DFT results

a free-standing (1̄11) slab of monoclinic (P21/c) ZrO₂ with 6 cation layers (with 2 H2O taken up on each face, doped with 2 Al for Zr and 1 O vacancy per 44 Å² cell, dopants in the outermost cation layer) was studied in r2SCAN+rVV10 (remark: not checked against measurements; includes a lasting rearrangement of the host; sensitive to the arrangement of H; the k-mesh can miss a band edge), where its ionization potential (IP) at the face nearest the dopants equals 5.88 eV, its VBM depth below the far-side vacuum level equals 6.61 eV, its electron affinity E_ea of the film face nearer the dopant atoms equals 1.67 eV, its depth of the conduction band minimum below the vacuum level of the far face equals 2.40 eV and its calculated E_gap (counting any surface states) equals 4.2 eV. Within r2SCAN+rVV10, an unsupported (001) nanosheet comprising 6 cationic layers of orthorhombic Pca21-Hf₀.₅Zr₀.₅O₂ (polar axis c, Hf and Zr in alternate planes, 1×2 cell, with 2 × (OH⁻ added on the positive face and H⁺ added on the negative face), doped with 2 Sc for Hf and 1 O vacancy per 53 Å² cell, dopants in the outermost cation layer at the polarization's positive face) (remark: not checked against measurements; includes a lasting rearrangement of the host; sensitive to the arrangement of H; the k-mesh can miss a band edge) is found to have an IE (positive polar face) of 6.95 eV, an IP (P⁻ surface) of 5.64 eV, an electron affinity (EA) on the face with positive polarisation charge of 2.98 eV, an electron affinity of the negative polar surface of 1.68 eV and a calculated E_gap (counting any surface states) of 4.0 eV. a free-standing (001) film of 6 cation layers cut from antipolar orthorhombic (Pbca) Hf0.5Zr0.5O2 (indexed on a 10.0 × 5.2 × 5.1 Å cell, Hf and Zr in alternate planes, at +3% biaxial strain, bare) was studied in one-shot HSE06 on r2SCAN+rVV10 orbitals and geometries (remark: this method missed its lab check; it may have no barrier to the lower form; only metastable; the k-mesh can miss a band edge), where its ionization energy from the bulk VBM at the surface with the higher vacuum level equals 9.05 eV and its bulk-referenced IP of the surface with the lower vacuum energy equals 8.89 eV. an unsupported (100) nanosheet comprising 6 cationic layers of orthorhombic Pca21-Hf₀.₅Zr₀.₅O₂ (polar axis c, Hf and Zr in alternate planes, 1×2 cell, bare, doped with 1 Ca for Hf and 1 O vacancy per 51 Å² cell, dopants in the outermost cation layer at the face with the lower vacuum level before doping) was studied in r2SCAN+rVV10 (remark: not checked against measurements; the k-mesh can miss a band edge), where its ionisation energy at the face with the higher vacuum level before doping equals 7.59 eV, its ionisation potential at the surface with the lower vacuum level before doping equals 6.71 eV, its EA on the side with the higher vacuum level before dopant incorporation equals 3.44 eV, its electron affinity at the face with the lower vacuum level before doping equals 2.57 eV and its calculated E_gap (counting any surface states) equals 4.1 eV. an unsupported 6-cation-layer ZrO₂ (101) slab cleaved from the tetragonal P42/nmc phase (indexed on a 3.6 × 3.6 × 5.2 Å cell, bare, doped with 2 Ga for Zr and 1 O vacancy per 45 Å² cell, dopants in the second cation layer) was studied in one-shot HSE06 on r2SCAN+rVV10 orbitals and geometries (remark: not checked against measurements; the k-mesh can miss a band edge), where its ionization potential (IP) at the face nearest the dopants equals 7.69 eV, its VBM depth below the far-side vacuum level equals 7.89 eV, its electron affinity E_ea of the film face nearer the dopant atoms equals 2.31 eV, its depth of the conduction band minimum below the vacuum level of the far face equals 2.52 eV and its calculated E_gap (counting any surface states) equals 5.4 eV. Within r2SCAN+rVV10, a free-standing (001) slab of monoclinic (P21/c) ZrO₂ with 6 cation layers (2×1 cell, bare, doped with 1 Ce for Zr per 54 Å² cell, dopants in the middle layers) (remark: not checked against measurements; the k-mesh can miss a band edge) is found to have an IP (surface with the higher vacuum level) of 8.15 eV, an ionisation energy on the lower-vacuum-level side of 8.06 eV, an electron affinity E_ea of the termination with the higher vacuum energy of 5.99 eV, a lower-vacuum-level-side electron affinity of 5.90 eV and a calculated E_gap (counting any surface states) of 2.2 eV. Within r2SCAN+rVV10, a free-standing (100) film of 8 cation layers cut from rock salt (Fm-3m) AlN (2×2 cell, with 2 HF taken up on each face per 32 Å² cell) (remark: not checked against measurements; it may have no barrier to the lower form; sensitive to the arrangement of H; only metastable; the k-mesh can miss a band edge) is found to have an IP (average of both sides) of 7.93 eV, a mean electron affinity of the two faces of 3.08 eV and a calculated E_gap (counting any surface states) of 4.8 eV. an unsupported (100) nanosheet comprising 6 cationic layers of orthorhombic Pca21-Hf₀.₅Zr₀.₅O₂ (polar axis c, Hf and Zr in alternate planes, 1×2 cell, bare, doped with 2 Ga for Hf and 1 O vacancy per 51 Å² cell, dopants in the middle layers) was studied in r2SCAN+rVV10 (remark: not checked against measurements; the doped film is only metastable; the k-mesh can miss a band edge), where its ionisation energy at the face with the higher vacuum level before doping equals 7.66 eV, its ionisation potential at the surface with the lower vacuum level before doping equals 6.79 eV, its EA on the side with the higher vacuum level before dopant incorporation equals 4.41 eV, its electron affinity at the face with the lower vacuum level before doping equals 3.53 eV and its calculated E_gap (counting any surface states) equals 3.3 eV. a free-standing (101) film of 8 cation layers cut from polar orthorhombic (Pca21) ZrO2 (polar axis c, with 3 × (O replaced by NH) on each face per 37 Å² cell) was studied in r2SCAN+rVV10 (remark: the same calculation in HSE06 missed its lab check; it may have no barrier to the lower form; sensitive to the arrangement of H; only metastable; the k-mesh can miss a band edge), where its bulk-referenced IP on the positive side of the polarization equals 5.10 eV and its IP (bulk VBM, P⁻ surface) equals 6.64 eV. Within one-shot HSE06 on r2SCAN+rVV10 orbitals and geometries, a free-standing (001) film of 6 cation layers cut from antipolar orthorhombic (Pbca) Hf0.5Zr0.5O2 (indexed on a 10.0 × 5.2 × 5.1 Å cell, Hf and Zr in alternate planes, bare, doped with 2 Gd for Hf and 1 O vacancy per 53 Å² cell, dopants in the second cation layer) (remark: not checked against measurements; includes a lasting rearrangement of the host; the k-mesh can miss a band edge; 4f levels left out) is found to have an ionization potential (IP) at the face nearest the dopants of 8.61 eV, a VBM depth below the far-side vacuum level of 7.49 eV, an electron affinity E_ea of the film face nearer the dopant atoms of 3.84 eV, a depth of the conduction band minimum below the vacuum level of the far face of 2.72 eV and a calculated E_gap (counting any surface states) of 4.8 eV. a freestanding (101̄0)-oriented α-Ga₂O₃ (corundum structure, R3̄c) film 9 cation layers thick (indexed on a 5.0 × 5.0 × 13.4 Å cell, bare) was studied in one-shot HSE06 on r2SCAN+rVV10 orbitals and geometries (remark: this method missed its lab check; the k-mesh can miss a band edge), where its bulk-referenced ionization potential (average of the two surfaces) equals 8.59 eV. Within r2SCAN+rVV10, anatase TiO₂ (101) (bulk I41/amd, free-standing slab, 6 cation layers) (2×1 cell, bare, doped with 1 Si for Ti per 39 Å² cell, dopants in the outermost cation layer) (remark: not checked against measurements; the k-mesh can miss a band edge) is found to have an ionization potential (IP) at the face nearest the dopants of 7.89 eV, a VBM depth below the far-side vacuum level of 7.71 eV, an electron affinity E_ea of the film face nearer the dopant atoms of 5.27 eV, a depth of the conduction band minimum below the vacuum level of the far face of 5.09 eV and a calculated E_gap (counting any surface states) of 2.6 eV. Within one-shot HSE06 on r2SCAN+rVV10 orbitals and geometries, an isolated GaN(0001) slab of 7 cation planes built from the P6_3mc wurtzite phase (2×2 cell, with 3 × (OH⁻ added on the positive face and H⁺ added on the negative face) per 35 Å² cell) (remark: not checked against measurements; sensitive to the arrangement of H; the k-mesh can miss a band edge) is found to have an IE (positive polar face) of 5.69 eV, an IP (P⁻ surface) of 4.73 eV, an electron affinity (EA) on the face with positive polarisation charge of 2.62 eV, an electron affinity of the negative polar surface of 1.66 eV and a calculated E_gap (counting any surface states) of 3.1 eV. Within one-shot HSE06 on r2SCAN+rVV10 orbitals and geometries, a free-standing (112) film of 8 cation layers cut from tetragonal (P42/nmc) HfO2 (indexed on a 3.6 × 3.6 × 5.2 Å cell, with 1 H2O taken up on each face per 36 Å² cell) (remark: not checked against measurements; it may have no barrier to the lower form; sensitive to the arrangement of H; only metastable; the k-mesh can miss a band edge) is found to have an IP (average of both sides) of 8.13 eV and a mean electron affinity of the two faces of 2.04 eV. Within r2SCAN+rVV10, a free-standing La₂O₃ (0001) thin film of 4 cation layers (hexagonal, P-3m1) (indexed on a 3.9 × 3.9 × 6.1 Å cell, 2×2 cell, with 1 H2O taken up on each face per 53 Å² cell) (remark: not checked against measurements; it may have no barrier to the lower form; sensitive to the arrangement of H; only metastable; the k-mesh can miss a band edge) is found to have an IP (average of both sides) of 5.05 eV, a mean electron affinity of the two faces of 1.19 eV and a calculated E_gap (counting any surface states) of 3.9 eV. Within one-shot HSE06 on r2SCAN+rVV10 orbitals and geometries, a free-standing (110) film of 6 cation layers cut from rutile (P42/mnm) TiO2 (2×1 cell, bare, doped with 2 La for Ti and 1 O vacancy per 38 Å² cell, dopants in the outermost cation layer) (remark: not checked against measurements; the k-mesh can miss a band edge) is found to have an ionization potential (IP) at the face nearest the dopants of 8.11 eV and a VBM depth below the far-side vacuum level of 8.33 eV. a free-standing (001) film of 6 cation layers cut from antipolar orthorhombic (Pbca) HfO2 (indexed on a 10.0 × 5.2 × 5.0 Å cell, bare, doped with 2 La for Hf and 1 O vacancy per 52 Å² cell, dopants in the outermost cation layer) was studied in r2SCAN+rVV10 (remark: not checked against measurements; the k-mesh can miss a band edge), where its ionization potential (IP) at the face nearest the dopants equals 4.68 eV, its VBM depth below the far-side vacuum level equals 7.08 eV, its electron affinity E_ea of the film face nearer the dopant atoms equals 1.30 eV, its depth of the conduction band minimum below the vacuum level of the far face equals 3.70 eV and its calculated E_gap (counting any surface states) equals 3.4 eV.